## InNa4Br5(100) surface (I4/m, no. 87), 14.4 Å film
PET-MAD-S 1.6+D3(BJ) (machine-learned potential) results
surface energy: 0.27 J/m2